GGA-PBEsol gives the band of the O-H stretch of hydrogen-bonded OH bonded to two Hf (one mode per cell) at the reacting site before the step O-H* + MoO2Cl2 → O-MoO2Cl* + HCl on amorphous HfO2 with 6.7 OH per nm² (1.2 nm² cell) (remark: such values missed their lab check in r2SCAN+rVV10; one small patch, and a learned potential made the glass) a ν̃_harm of 3331 cm^-1. LAK on r2SCAN geometries predicts that an O atom (bonded to 1 Ga and 2 Zn at 1.83 to 2.00 Å) in amorphous Ga-Zn oxide (Ga:Zn = 1:2) (defect-free, quenched sample 7) (remark: such values missed their lab check; a learned potential made the glass) has a ¹⁷O NMR quadrupolar coupling parameter C_Q of 3.00 MHz. rev-vdW-DF2 gives PF3_ads → PF2_ads + F_ads on aluminum-terminated NiAl(100) (remark: not checked against measurements; an adsorbate has partly split) an energy change of the surface reaction, each species adsorbed on its own of -1.75 eV. r2SCAN with semicore states gives a Ga atom (bonded to 6 O at 1.92 to 2.26 Å) in amorphous In-Ga-Zn-O (In:Ga:Zn = 1:4:1) (defect-free, quenched sample 8) (remark: such values missed their lab check; a learned potential made the glass) a ⁷¹Ga quadrupolar coupling constant C_Q of 21.4 MHz. DD-r2SCAN predicts that a N atom occupying an O lattice site neighboring a Sr atom occupying a Hf lattice site (N_O–Sr_Hf) in hafnium zirconate [Pc] (an ordered alloy, in its lowest form at each charge) (remark: the supercell may bias an open shell's anisotropy; not checked against measurements) has a lowest principal elastic dipole moment at charge 0 (positive sign: defect expands the lattice) of 18.3 eV, a middle principal value of the elastic dipole tensor Pij at q = 0 (positive = expands the crystal) of 22.0 eV and a largest eigenvalue of the defect force-dipole tensor at charge 0 (positive when the defect expands the lattice) of 28.5 eV. ωB97X-D3(BJ) gives the gas-phase abstraction IrH(CO)4 + NH2 → Ir(CO)4 + NH3 a ΔS‡ (298 K, 1 bar, doublet path, vs. separated reactants) of -125.8 J/(mol K) and a ΔZPE‡ (doublet, relative to separated reactants) of 4.2 kJ/mol. LAK on r2SCAN geometries gives an O atom (bonded to 2 Ga and 1 Zn; 2.77 Å from the defect) at an O vacancy with one H 3.8 Å away (charge -1; as H on metal; the missing O was bonded to 1 In, 1 Ga and 2 Zn; the metals nearest to the vacant site are Zn at 1.6 Å, In at 1.6 Å, Zn at 2.1 Å, Zn at 2.4 Å and Ga at 2.9 Å) in amorphous In-Ga-Zn oxide (In:Ga:Zn = 1:1:4) (remark: such values missed their lab check; a learned potential made the glass; it may ionize in a larger cell; metals trap two of the electrons, and in HSE06 such forms are almost never as stable as charge +1) a ¹⁷O NMR quadrupolar coupling parameter C_Q of 4.68 MHz. HSE predicts that a Mn atom occupying a Ga lattice site neighboring a Sc atom occupying a Ga lattice site (Mn_Ga–Sc_Ga) in wurtzite gallium mononitride (charge +1, spin 3/2, about Cs symmetry, nucleus: Ga with 4 N at 1.93 to 2.01 Å, 3.2 Å from the atom with the most spin, mean of 2 alike) has an e²qQ/h for ⁶⁹Ga of 19.6 MHz, an EFG asymmetry parameter η of 0.17, a Voronoi spin population of the atom of 0.006 electrons, a PAW-sphere s spin population of the atom of 0.003 electrons, a site-projected net spin of p character (PAW sphere) of 0.004 electrons and an atomic d spin population ρd (PAW sphere) of -0.001 electrons. r²SCAN predicts that Cl trapped at a vacancy of N in Nb2N [P-31m] (the lowest of the inequivalent N sites) (remark: not checked against measurements; the lowest interstitial has a host atom off its site, which may take a high barrier to reach; in the undisturbed crystal it would dissolve less, bind to vacancies more strongly and perhaps move faster) has a log₁₀(N_vac/N_host) for a trapped Cl fraction of 0.5 at T = 100 °C of -30.9, a log₁₀(N_vac/N_host) for a trapped Cl fraction of 0.5 at T = 400 °C of -17.1 and a log₁₀(N_vac/N_host) for a trapped Cl fraction of 0.5 at T = 800 °C of -10.6. r2SCAN+rVV10 gives GaEt3 adsorbed on bare rutile TiO2(110) (coverage 0.87 per nm², intact) (remark: at best metastable, as a reacted form is lower in r2SCAN+rVV10) a net QTAIM charge of the adsorbate of 0.06 e and a vacuum level shift upon adsorption of -0.13 eV. PBEsol on rescaled r2SCAN geometries gives one additional C atom incorporated in an amorphous TaN matrix (in one cell, at the highest saddle of the easiest endless path, with nearby atoms N 1.37, Ta 2.04, Ta 2.26, Ta 2.27 Å away, without zero-point energy) (remark: not checked against measurements; a most stable site has a host atom moved to another place, and a lower one may have been missed; an unconverged hop may be higher; for H in metallic glasses such barriers are mostly above the measured ones; a learned potential made the glass) a diffusion energy barrier of 4.28 eV. RPBE//rev-vdW-DF2 predicts that the elementary step CHC(O)CC(O)O* + O* → CC(O)CC(O)O* + OH* on Ir(100) (remark: a lower minimum lies just before the saddle) has a ΔE‡ from the separately adsorbed reactants of 0.78 eV.